Within DFT (PBEsol), Bi2GaO4F (C2/m) is found to have a lowest optical phonon at the zone centre (negative if imaginary) of 46.97 cm⁻¹, a mean electronic relative permittivity of 6.126 and a long-wavelength refractive index (mean over directions) of 2.475.
Ag3Cd (#221) was studied in PET-OMat-S (machine-learned potential), where its lowest optical phonon at the zone centre (negative if imaginary) equals 95.72 cm⁻¹.
Within rVV10, Be2F3I (#8) is found to have a lowest optical phonon at the zone centre (negative if imaginary) of 50.78 cm⁻¹.
AlB3As4 (#160) (P = 16 GPa) was studied in MACE-MPA-0 (machine-learned potential), where its lowest optical phonon at the zone centre (negative if imaginary) equals 63.13 cm⁻¹.
Within DFT (PBEsol), Ca2IrH5 (#107) (lattice fixed to that of Sr2IrH5) is found to have a lowest optical phonon at the zone centre (negative if imaginary) of 107.4 cm⁻¹.
Within GFN1-xTB (tight binding), ordered Sn0.3Ge0.7 (#160) is found to have a lowest optical phonon at the zone centre (negative if imaginary) of 16.97 cm⁻¹.
Within hybrid DFT (HSE06), Ga2Se2Te (I41md) (-4.5% biaxial strain in the (110) plane, other dimensions held) is found to have a lowest optical phonon at the zone centre (negative if imaginary) of 47.53 cm⁻¹.
Within GFN1-xTB (tight binding), open-framework Si (Si24) (#63) (uniaxial [010] strain of -1.6%) is found to have a lowest optical phonon at the zone centre (negative if imaginary) of 46.01 cm⁻¹.
Within HISS, LuPb (Cmcm) (on the lattice of ScPb) is found to have a lowest optical phonon at the zone centre (negative if imaginary) of 39.99 cm⁻¹.
TaNb2N (#12) was studied in DFT (PBEsol), where its lowest optical phonon at the zone centre (negative if imaginary) equals 126.9 cm⁻¹.
B4P3Sb (#38) (uniaxial [001] strain of +0.75%) was studied in DFT (PBEsol), where its lowest optical phonon at the zone centre (negative if imaginary) equals 126.5 cm⁻¹, its mean lattice thermal conductivity at 300 K equals 159.0 W/(m K) and its mean lattice thermal conductivity at 300 K with a single isotope of each element equals 180.9 W/(m K).
Within DFT (PBEsol), CsAgZnTe2 (#119) is found to have a lowest optical phonon at the zone centre (negative if imaginary) of -33.55 cm⁻¹.
Within DFT (PBEsol), TiZnSb (#129) is found to have a lowest optical phonon at the zone centre (negative if imaginary) of 67.47 cm⁻¹.
Al2Te3 (R-3m) was studied in r2SCAN+rVV10, where its lowest optical phonon at the zone centre (negative if imaginary) equals -79.00 cm⁻¹.
Within hybrid DFT (HSE06), kesterite Ag2ZnSiS4 (uniaxial [110] strain of +0.8%) is found to have a lowest optical phonon at the zone centre (negative if imaginary) of 36.91 cm⁻¹.
Within vdW-DF3-opt2, NaGaO2 (#166) (under biaxial strain of +3% in the (0001) plane) (remark: doubtful) is found to have a lowest optical phonon at the zone centre (negative if imaginary) of 156.4 cm⁻¹.